Compound  Space group  System  Method  Remark  Result
tetragonal MgGeAs2  I-42d  Ti substituting for Mg, 1/8 substitution  HSEsol  -  computed largest E_g near the Fermi energy 1.090 eV; computed HOMO-LUMO gap 1.090 eV; M_tot per cell 2 μ_B; maximum site-projected spin moment 1.476 μ_B
Hf2ZrS4Se2  -  neutral Zr vacancy in a sheet, 36-atom cell  N12-SX  doubtful: a hybrid seldom loses a moment, so this one has probably kept a false state from its start  computed largest E_g near the Fermi energy 1.233 eV; M_tot per cell 0.000 μ_B; maximum site-projected spin moment 0.241 μ_B
monoclinic Zn2CaNa2O4  C2/m  Ga substituting for Zn, 1/6 substitution  HSE06  -  computed largest E_g near the Fermi energy 3.037 eV; computed HOMO-LUMO gap 0.000 eV
triclinic Sb2SnSe5  P1  neutral vacancy on the Sb sublattice (site 1 of 2), 32-site supercell  HSE06+D3(BJ)  doubtful  computed largest E_g near the Fermi energy 1.049 eV